Q: What does r2SCAN meta-GGA give for Mg at the Σ19 (116)[1-10] symmetric tilt grain boundary in bcc Mo (substituting for Mo, 3.27 solute atoms per nm²)?
A: The nearest-neighbour Mg–Mo spacing (minimum) is 2.74 Å, the Bader charge of the Mg solute is 1.56 e and the normal expansion relative to the clean grain boundary is 0.04 Å.